When In on Ge's site at the intrinsic stacking fault on (111) in Ge [Fd-3m] (charge -1, relative to its site in the bulk) is calculated with HSE06 on r²SCAN geometries (VASP) (remark: not checked against measurements), the site energy (0.4 Å from the fault's middle, in hexagonal stacking) is -0.034 eV and the site energy (2.9 Å from the fault's middle, in hexagonal stacking) is -0.028 eV.